Simulation summary

[revTPSS] Hf3Zr5C2N6 [Pm] (remark: doubtful: it includes the strain energy of another functional's geometry): mixing enthalpy with respect to R-3m Hf4CN3 and R-3m Zr4CN3 = 5.658 meV/atom